Calculations on C10H8N2O2S2Sn (P-1) with r2SCAN+SOC yield a spin-splitting energy ΔE (VB) of 0.00 meV, a coefficient α of the SOC-induced valence-band spin splitting of 0.00 eV Å, a conduction band spin-splitting energy of 0.00 meV and a spin-splitting parameter α of the conduction band of 0.00 eV Å. Calculations on C14H12N4PbS2 (Pc) with r2SCAN+rVV10 yield a B/G of 1.77, a P-wave velocity V_P of 3.34 km s⁻¹, a shear-wave speed c_s of 1.89 km s⁻¹, an average elastic wave velocity v_m of 2.11 km s⁻¹, a Θ_D of 275 K and a minimum phonon thermal conductivity of 0.76 W/m·K. With r²SCAN, we obtain for tetragonal Ni4RhAl5 (P4/mmm) a nickel 3d density of states at the Fermi energy per eV per nickel atom of 0.46, a rhodium 4d density of states at the Fermi energy per eV per rhodium atom of 0.34 and an aluminum 3p density of states at the Fermi energy per eV per aluminum atom of 0.22. With r²SCAN, we obtain for monoclinic Sr3Ge3Si (C2/m) a density of states at the Fermi energy of 0.34 per eV per atom. Calculations on monoclinic La2IrAgAl (P21/m) with r²SCAN yield an absorptive part of the interband relative permittivity at 3 eV of 13 and an absorptive part of the interband relative permittivity at 5 eV of 7.0. Calculations on Na2PbTeSe (Cmcm) with r2SCAN+SOC yield a spin-splitting energy ΔE (VB) of 0.00 meV, a coefficient α of the SOC-induced valence-band spin splitting of 0.00 eV Å, a conduction band spin-splitting energy of 0.00 meV and a spin-splitting parameter α of the conduction band of 0.00 eV Å. With r²SCAN, we obtain for monoclinic AuSc6Se5 (C2/m) an absorptive part of the interband relative permittivity at 3 eV of 2.6 and an absorptive part of the interband relative permittivity at 5 eV of 8.2. With r²SCAN, we obtain for monoclinic ScHfAg (C2/m) an average net Bader charge per Sc atom of 1.38 e, an average net Bader charge per Hf atom of -0.28 e and an average net Bader charge per Ag atom of -1.10 e. With r2SCAN+SOC, we obtain for monoclinic C13H14N2O4 (P21) a spin-splitting energy ΔE (VB) of 0.00 meV and a conduction band spin-splitting energy of 0.00 meV. Calculations on orthorhombic MnRhPt3 (Cmcm) with r²SCAN yield an average net Bader charge per Mn atom of 1.07 e, an average net Bader charge per Rh atom of -0.01 e and an average net Bader charge per Pt atom of -0.35 e. With r2SCAN+rVV10, we obtain for CsCdIrBr6 (P312) an average net Bader charge per Cs atom of 0.87 e, an average net Bader charge per Cd atom of 1.06 e, an average net Bader charge per Ir atom of 0.73 e and an average net Bader charge per Br atom of -0.44 e. Calculations on SrZrSi2O7 (P21/c) with r²SCAN yield an electron effective mass along b of 5.6 m0, an effective electron mass at 3° to the c direction of 6.1 m0 and an effective electron mass at 3° to the a* axis of 35 m0. Calculations on Y3RuZn2 (Cmmm) with r²SCAN yield a reflectivity for light of wavelength 450 nm of 44 %, a reflectivity for light of wavelength 550 nm of 47 %, a reflectivity for light of wavelength 633 nm of 46 % and a reflectivity for light of wavelength 650 nm of 46 %. Calculations on monoclinic CaMgZn (P21/c) with r²SCAN yield a 3d orbital population per Zn atom (occupied states) of 10 and an E_F-referenced center of mass of the occupied Zn 3d partial DOS of -7.37 eV. With r²SCAN, we obtain for Y2CoZn (P21/m) a ħω_p of 2.14 eV, a v_F,rms of 2.34 ×10⁵ m/s, a ρ_0 × λ of 27.6 ×10⁻¹⁶ Ω m², a minimum plasma energy ħω_p of 1.53 eV, a ħω_p (max) of 2.68 eV and a ρλ product along the best axis of 19.0 ×10⁻¹⁶ Ω m². Calculations on orthorhombic Ba2MgSb2 (Ibam) with r2SCAN+rVV10 shifted to the HSE06 gap yield a refractive index n along [100] at λ = 589 nm of 3.67, a refractive index n_b at 589 nm of 3.70 and a refractive index at 589 nm for light polarized along c of 3.37. With r2SCAN+rVV10, we obtain for orthorhombic PbBeF4 (Pnma) an average QTAIM atomic volume of Pb of 21.4 Å3, an average QTAIM atomic volume of Be of 1.3 Å3 and an average QTAIM atomic volume of F of 14.7 Å3. Calculations on NiPdGe (P4/nmm) with r²SCAN yield a 4p orbital population per Ge atom (occupied states) of 2.9 and an E_F-referenced center of mass of the occupied Ge 4p partial DOS of -4.73 eV. Calculations on Ca2Pt2P (C2/c) with r²SCAN yield a L* value of 71, a CIE a* of 0.00, a CIELAB b* (+ yellow, − blue) of 1 and a chroma (C*_ab) of 1. With r2SCAN+U+rVV10, we obtain for trigonal Cr3SCl7 (P3m1) a shortest Cr–S bond length of 2.34 Å and a shortest Cr–Cl bond length of 2.36 Å. Calculations on ζ-V2O5 (C2/m) with r²SCAN yield a B/G of 1.71, a P-wave velocity V_P of 5.72 km s⁻¹, a shear-wave speed c_s of 3.28 km s⁻¹, an average elastic wave velocity v_m of 3.65 km s⁻¹, a Θ_D of 468 K and a minimum phonon thermal conductivity of 1.3 W/m·K. With HSE, we obtain for monoclinic NaIn2CrCl6 (P21/c) a calculated min. direct gap of 2.59 eV. With r²SCAN, we obtain for hexagonal Hf5Ir3 (P6122) a density of states at the Fermi energy of 0.80 per eV per atom. Calculations on monoclinic Li4Co3Mn(PO4)4 (Pm) with r2SCAN+U yield a 2p orbital population per O atom (occupied states) of 5.1 and an oxygen 2p band centre (filled states only, valence band top at zero) of -4.34 eV.